First-principles data

Q: What does r2SCAN+rVV10//rev-vdW-DF2 give for the reaction PH2* → PH* + H* on Ru/Si-terminated CsCl-type RuSi(110) (remark: not checked against measurements)?
A: The reaction energy with each species adsorbed separately is 0.27 eV.

Task: estimate the RPBE//rev-vdW-DF2 result for HBr* → Br* + H* on Mo(111) (remark: not checked against measurements).
Answer: reaction energy with each species adsorbed separately -2.36 eV

Task: estimate the optB88-vdW//rev-vdW-DF2 result for the surface reaction CH2CHC_ads → CHCHC_ads + H_ads on CoSi(100), Co/Si termination (remark: not checked against measurements).
Answer: reaction energy with each species adsorbed separately 0.36 eV

Task: estimate the HSE06-D3(BJ)//r2SCAN+rVV10 result for the reaction NH2* + imidazole → N2C3H3* + NH3 on a-Si3N4 with an areal density of 4.3 per nm² for NH2 and 4.3 per nm² for NH (1.16 nm² cell) (remark: not checked against measurements; its edge-sharing tetrahedra may be unusually reactive; one patch of a glass that a learned potential made; other bonds change too; the slab has a lower form).
Answer: ΔE, separated reactants → adsorbed products -0.65 eV, reaction energy including product desorption, relative to the separated reactants -0.49 eV and energy cost of desorbing the volatile by-product 0.17 eV

Task: estimate the optB88-vdW//rev-vdW-DF2 result for the reaction H2* + F* → HF* + H* on Mo/N-terminated β-Mo2N(001) (remark: not checked against measurements).
Answer: reaction energy with each species adsorbed separately 1.19 eV

Q: What does r2SCAN+rVV10//rev-vdW-DF2 give for the reaction Mo((CH3)3CN)2* → Mo(CH3C(CH2)(CH3)N)((CH3)3CN)* + H* on Si-terminated tetragonal MoSi2(112) (remark: this method puts whole depositions too far uphill)?
A: The reaction energy with each species adsorbed separately is -0.45 eV.

Task: estimate the r2SCAN+rVV10//rev-vdW-DF2 result for HCOO(ads) → HCO(ads) + O(ads) on the Ru(10-15) surface (remark: not checked against measurements).
Answer: reaction energy with each species adsorbed separately -0.27 eV

Task: estimate the rev-vdW-DF2//r2SCAN+rVV10 result for the etch step *TiBr2 + *Br → TiBr3(g) (the Ti is an adatom, and takes Br from the terrace) on Ti(0001) at a terrace loading of 0.8 Br/nm² (1.19 nm² cell) (remark: not checked against measurements; its electronic state is in doubt; other bonds change too; r2SCAN+rVV10's magnetism here may be an artefact).
Answer: surface reaction energy before product desorption 0.21 eV

Q: What does r2SCAN+rVV10//rev-vdW-DF2 give for the dissociation of adsorbed SiHN(CH3)2 into adsorbed N(CH3)2 and SiH on the Si-terminated Mo3Si(110) surface (remark: not checked against measurements)?
A: The reaction energy with each species adsorbed separately is 0.14 eV.

Task: estimate the RPBE//rev-vdW-DF2 result for the reaction Rh(C2H4)2(acac)* + O* → Rh(CH3C(O)CHC(CH2)O)(C2H4)2* + OH* on Rh(111) (acac: acetylacetonate) (remark: this method puts whole depositions too far uphill).
Answer: reaction energy with each species adsorbed separately 0.10 eV

Task: estimate the optB88-vdW//rev-vdW-DF2 result for the conversion of an adsorbed C6 ring into an adsorbed C6 chain on Ir(111) (chain-C6: a chain of bare carbon atoms, ring-C6: a ring of bare carbon atoms) (remark: not checked against measurements).
Answer: reaction energy with each species adsorbed separately -0.12 eV

Q: What does r2SCAN+rVV10 give for the reaction [C2H5O]* + MoCl5 → Cl* + [C2H5O]MoCl4* at a full inhibitor layer of ethanol (bound by EtOH → C2H5O* + ½ H2; 4.7 per nm²) on bare Cu(111) slab (1.48 nm² cell) (remark: not checked against measurements)?
A: The ΔE, separated reactants → adsorbed products is -3.20 eV and the reaction energy including product desorption, relative to the separated reactants is -1.24 eV.